Calculations on LaOH (Fddd) (at 12 GPa) with PBEsol yield a directionally averaged hole effective mass (harmonic mean) of 1.046 m_0.
With PBEsol, we obtain for Pb2ScSbO6 (Amm2) a directionally averaged hole effective mass (harmonic mean) of 0.614 m_0.
With r2SCAN, we obtain for GeSi11 (P-4m2) ((001) biaxial strain, ε = +1.2%) a directionally averaged hole effective mass (harmonic mean) of 0.209 m_0, an energy relative to the unstrained structure of 3.202 meV per atom and a mean in-plane stress σ∥ (positive = tensile) of 2.104 GPa.
Calculations on Al4PAs2Sb (R3m) with PBE+D3(BJ) yield a directionally averaged hole effective mass (harmonic mean) of 0.267 m_0.
With PBE, we obtain for Ga5AlN6 (P3m1) a directionally averaged hole effective mass (harmonic mean) of 0.485 m_0.
Calculations on BaSrZr2O6 (Amm2) (+1.5% biaxial strain in the (001) plane) with PBE (remark: doubtful) yield a directionally averaged hole effective mass (harmonic mean) of 1.266 m_0.
Calculations on AgCrO2 (C2/m) with PBEsol (remark: doubtful) yield a directionally averaged hole effective mass (harmonic mean) of 0.936 m_0.
Calculations on Nb2O5 (Pmmn) (+2.25% biaxial (010) strain at constant perpendicular cell length) with LDA yield a directionally averaged hole effective mass (harmonic mean) of 2.196 m_0, an energy relative to the unstrained structure of 15.02 meV per atom and a mean in-plane stress σ∥ (positive = tensile) of 7.729 GPa.
Calculations on GaAlO3 (R3c) ((0001) biaxial strain, ε = -1%) with PW91 yield a directionally averaged hole effective mass (harmonic mean) of 1.447 m_0.
With r2SCAN, we obtain for WMoO4 (Cm) (at 3 GPa) a directionally averaged hole effective mass (harmonic mean) of 0.441 m_0.
With rSCAN, we obtain for In2GaAlN4 (Pm) a directionally averaged hole effective mass (harmonic mean) of 0.415 m_0.
Calculations on Hf3GeO8 (Cmmm) with PBEsol (remark: doubtful) yield a directionally averaged hole effective mass (harmonic mean) of 0.818 m_0.
Calculations on an isolated sheet of WMoS2Se2 (biaxially strained in plane by +1.5%) with PBEsol (remark: doubtful) yield a directionally averaged hole effective mass (harmonic mean) of 0.483 m_0.
Calculations on spinel MgRh2O4 (Fd-3m) with revPBE yield a directionally averaged hole effective mass (harmonic mean) of 2.743 m_0.
With LDA, we obtain for HfTiO4 (I4_1md) ((001) biaxial strain, ε = +0.75%) a directionally averaged hole effective mass (harmonic mean) of 2.268 m_0, an energy relative to the unstrained structure of 1.580 meV per atom and a mean in-plane stress σ∥ (positive = tensile) of 2.959 GPa.
Calculations on In3AlP4 (Pmm2) with PBE yield a directionally averaged hole effective mass (harmonic mean) of 0.182 m_0.
Calculations on Na4Br3Cl (Pm-3m) with LDA yield a directionally averaged hole effective mass (harmonic mean) of 0.907 m_0.
Calculations on Ag2CO3 (C2/m) with PBE yield a directionally averaged hole effective mass (harmonic mean) of 1.383 m_0.
Calculations on chalcopyrite MgSnP2 with PBE yield a directionally averaged hole effective mass (harmonic mean) of 0.254 m_0.
Calculations on GeSi5N8 (Pm) ((001) biaxial strain, ε = -3.6%) with vdW-DF-cx (remark: doubtful) yield a directionally averaged hole effective mass (harmonic mean) of 1.436 m_0.
With PBEsol, we obtain for In2Ga5AlN8 (Cm) a directionally averaged hole effective mass (harmonic mean) of 0.431 m_0.
Calculations on K5NaSe3 (P-62m) (using the Rb5NaSe3 cell parameters) with PBE (remark: doubtful) yield a directionally averaged hole effective mass (harmonic mean) of 1.549 m_0.
Calculations on Cs4AsF (R-3m) with PBE+D3(BJ) (remark: doubtful: the gap is so narrow that the bands may be inverted) yield a directionally averaged hole effective mass (harmonic mean) of 1.512 m_0.
With LDA (VWN), we obtain for Sc3InAl2N6 (P3m1) a directionally averaged hole effective mass (harmonic mean) of 0.551 m_0.